DFT results

Q: What does PBEsol + spin-orbit coupling give for TiTa3C4 (space group Pm-3m)?
A: The phonon energy at 50% accumulation of the 77 K electrical resistivity is 16 meV.

Q: What does PBEsol + spin-orbit coupling give for SrIrGa<sub>6</sub> (space group No. 123)?
A: The phonon energy at 50% accumulation of the 77 K electrical resistivity is 9.7 meV.

Q: What does DFT-r2SCAN give for ScZrSnC (space group No. 186)?
A: The phonon energy at 50% accumulation of the 77 K electrical resistivity is 12 meV.

Q: What does DFT-r2SCAN give for CuBe (space group Pm-3m)?
A: The phonon energy at 50% accumulation of the 77 K electrical resistivity is 18 meV.

Task: estimate the DFT-r2SCAN result for GaZr<sub>3</sub>N<sub>2</sub> (space group No. 194).
Answer: phonon energy at 50% accumulation of the 77 K electrical resistivity 19 meV

Q: What does DFT-r2SCAN give for α-zirconium monosilicide?
A: The phonon energy at 50% accumulation of the 77 K electrical resistivity is 21 meV.

Q: What does DFT-r2SCAN give for Sc2RhCuGa4 (space group Amm2)?
A: The phonon energy at 50% accumulation of the 77 K electrical resistivity is 13 meV.

Task: estimate the DFT-r2SCAN result for Ta<sub>5</sub>Si (space group No. 65).
Answer: phonon energy at 50% accumulation of the 77 K electrical resistivity 13 meV

Task: estimate the DFT-r2SCAN result for Zr<sub>3</sub>NbC<sub>2</sub>N<sub>2</sub> (space group No. 166).
Answer: phonon energy at 50% accumulation of the 77 K electrical resistivity 20 meV

Q: What does DFT-r2SCAN give for Cu<sub>3</sub>Al (space group No. 194)?
A: The phonon energy at 50% accumulation of the 77 K electrical resistivity is 16 meV.

Q: What does PBEsol + spin-orbit coupling give for Zr<sub>6</sub>RuTe<sub>2</sub> (space group No. 189)?
A: The phonon energy at 50% accumulation of the 77 K electrical resistivity is 12 meV.

Task: estimate the DFT-r2SCAN result for Ca<sub>2</sub>Ni<sub>2</sub>Zn<sub>3</sub> (space group No. 12).
Answer: phonon energy at 50% accumulation of the 77 K electrical resistivity 13 meV

Q: What does PBEsol + spin-orbit coupling give for HgSb<sub>2</sub> (space group No. 164)?
A: The phonon energy at 50% accumulation of the 77 K electrical resistivity is 6.1 meV.

Task: estimate the DFT-r2SCAN result for Ti<sub>4</sub>GeC<sub>3</sub> MAX phase.
Answer: phonon energy at 50% accumulation of the 77 K electrical resistivity 14 meV

Task: estimate the DFT-r2SCAN result for NbV<sub>2</sub>C (space group No. 63).
Answer: phonon energy at 50% accumulation of the 77 K electrical resistivity 23 meV

Task: estimate the DFT-r2SCAN result for Sr<sub>2</sub>Pt<sub>2</sub>Cu (space group No. 71).
Answer: phonon energy at 50% accumulation of the 77 K electrical resistivity 9.5 meV